DFT results

Ta6PtAg (Pm-3) / PET-OMAD-S (machine-learned potential) / vL (polycrystal): 4.321 km/s / transverse wave speed cT in a polycrystalline solid: 2.204 km/s / θD from the mean sound velocity: 285.4 K
ScFe4Au (F-43m) / MACE-MPA-0 (machine-learned potential) / vL (polycrystal): 5.177 km/s / transverse wave speed cT in a polycrystalline solid: 2.814 km/s / θD from the mean sound velocity: 387.6 K
Ba4FeCoO6 (C2/m) / DFT (PBEsol) / vL (polycrystal): 4.907 km/s / transverse wave speed cT in a polycrystalline solid: 2.588 km/s / θD from the mean sound velocity: 340.2 K
Sc2ZrN3 (Immm) / DFT (PBEsol) / vL (polycrystal): 9.261 km/s / transverse wave speed cT in a polycrystalline solid: 5.676 km/s / θD from the mean sound velocity: 830.5 K